Computed values

Within r2SCAN, ScTa3N6 in F-43m is found to have a total magnetic moment per atom of 0.00 μ_B/atom.

Within r2SCAN, LuReN3 in Pnma is found to have a total magnetic moment per atom of 0.00 μ_B/atom.

Within r2SCAN+D4, LiGa4GeSb3 in P-42m is found to have a total magnetic moment per atom of 0.00 μ_B/atom.

Within r2SCAN+rVV10, uzonite (As4S5) is found to have a total magnetic moment per atom of 0.00 μ_B/atom.

RuV2O5 in P2/c was studied in r2SCAN+U, where its total magnetic moment per atom equals 0.38 μ_B/atom.

Rh2ZrS5 in P3 was studied in r2SCAN+rVV10, where its total magnetic moment per atom equals 0.00 μ_B/atom.

MgIn2Ga in P63/mmc was studied in r2SCAN, where its total magnetic moment per atom equals 0.00 μ_B/atom.

Na2Ru2Ge2B in I4/mmm was studied in r2SCAN, where its total magnetic moment per atom equals 0.00 μ_B/atom.

Ca2SnI3 in R-3m was studied in r2SCAN+rVV10, where its total magnetic moment per atom equals 0.00 μ_B/atom.

Within r2SCAN, HfMo2Mn in Fm-3m is found to have a total magnetic moment per atom of 0.00 μ_B/atom.

Within r2SCAN, Mg2MnRuN4 in C2/m is found to have a total magnetic moment per atom of 0.00 μ_B/atom.

Li5AsO in Pnma was studied in r2SCAN+rVV10, where its total magnetic moment per atom equals 0.00 μ_B/atom.

Within r2SCAN, FrK2As in Fm-3m is found to have a total magnetic moment per atom of 0.00 μ_B/atom.

Sr3VO5 in P4/ncc was studied in r2SCAN+U (remark: the magnetic order is undecided), where its total magnetic moment per atom equals 0.11 μ_B/atom.

Within r2SCAN, ZrTi2Ni3As in P4/nmm (remark: the magnetic order is undecided) is found to have a total magnetic moment per atom of 0.12 μ_B/atom.

Within r2SCAN, Zr3O2 in P6122 is found to have a total magnetic moment per atom of 0.00 μ_B/atom.